Calculated properties

| crystal | symmetry | functional | result |
|---|---|---|---|
| Tl3BiTe | P21/m | r²SCAN | crystallographic density D_x 8.86 g/cm³; formation energy with respect to competing phases 24 meV/atom; cohesive energy of the solid 2.36 eV per atom; N(E_F) 0.04 per eV per atom |
| ThIrGa | P-62m | GGA-PBEsol | elastic shear modulus 52 GPa; Young's modulus of elasticity 139 GPa |
| In17ReSe27 | P1 | r²SCAN+rVV10 | magnetization M 0.0 Bohr magnetons per atom |
| Cu2GeSeS2 | Cmc2_1 | r²SCAN | incompressibility 76 GPa |